First-principles data

According to r²SCAN+rVV10, hexagonal Au1 Ba2 Cu1 Sb2 [P-6m2, No. 187] has an EFG tensor eigenvalue V<sub>zz</sub> for Au of 47.7 ×10²¹ V/m², a η of the EFG at Au of 0.00, an unsigned quadrupole coupling constant (QCC) of Au of 631 MHz and a highest-frequency Au NQR line of 315 MHz.

At the r²SCAN level, orthorhombic B2 Ir1 V2 [Pnnm, No. 58] shows an EFG tensor eigenvalue V<sub>zz</sub> for Ir of 19.4 ×10²¹ V/m², a η of the EFG at Ir of 0.09, an unsigned quadrupole coupling constant (QCC) of Ir of 382 MHz and a highest-frequency Ir NQR line of 191 MHz.